Computed values

Formula & Space group & Case & Functional & Remark & Mean electron mass [electron masses] \\
\hline
TiSi₂O₆ & C2 & in the unit cell of Si₂GeO₆ & rev-vdW-DF2 & doubtful & 4.58 \\
LaZrNO₂ & Pmma & - & DFT (PBEsol) & - & 0.49 \\
GaAl₂N₃ & Cmc2₁ & - & DFT (PBEsol) & - & 0.28 \\
In3AlO6 & R3 & +0.8% biaxial strain in the (0001) plane & DFT (LDA) & - & 0.18 \\